Simulation summary

- HfPd2In in P4/mmm, +1.6% biaxial strain in the (001) plane, other dimensions held: MACE-MPA-0 (machine-learned potential) lowest Γ-point phonon frequency excluding acoustic modes (imaginary reported as negative) 59.86 cm-1
- Pd2Cu5 in C2/c: SevenNet-l3i5 (machine-learned potential) lowest Γ-point phonon frequency excluding acoustic modes (imaginary reported as negative) 75.96 cm-1
- MgCd3STe3 in R3m: PET-OMat-S (machine-learned potential) lowest Γ-point phonon frequency excluding acoustic modes (imaginary reported as negative) 23.21 cm-1
- B2NSb, sheet, +2.25% biaxial strain in its plane: PBEsol lowest Γ-point phonon frequency excluding acoustic modes (imaginary reported as negative) 134.2 cm-1